- TiSiC2 (P63mc, No. 186), (0001) in-plane biaxial strain of +1%: HSE06 calculated energy gap 1.9 eV
- ordered Mg0.5Zn0.5O (P3m1, No. 156), +1.5% (0001) biaxial strain, out-of-plane dimension fixed: HSE06@PBE calculated energy gap 3.5 eV [experiment: Mg0.5Zn0.5O (alloy): band gap = 4.5 eV (film)]
- SiGe11 (P3m1, No. 156), +0.75% strain applied along the [11-20] axis: PBEsol calculated energy gap 0.0 eV
- Hf2CS2 (I4/mmm, No. 139): r²SCAN+D3(BJ) calculated energy gap 0.0 eV